Crystal	Symmetry	Case	Method	Result
SrZnOTe	P63mc, No. 186	-	r²SCAN+D4	E_form -1.84 eV atom⁻¹
Ti2PdSi2	C2/m, No. 12	Si-site Sn (next to 3 Pd, 1 Si and 5 Ti), 1-in-12 replacement	WC	density of states within about 0.4 eV of the Fermi energy 0.640 states/eV per atom